Crystal, Case, Method, Remark, Transition level above valence band of amorphous ZrO2 (+3/+1) [eV]
O vacancy with added H near the amorphous ZrO2/amorphous Al2O3 interface, "depth in a-Al2O3 = 1.9 Å, relative to interface 1", r2SCAN meta-GGA, one site in one model; the passivant doesn't stay bonded at the defect; includes a wider rearrangement of the stack; the same calculation in HSE06 missed its lab check, 2.57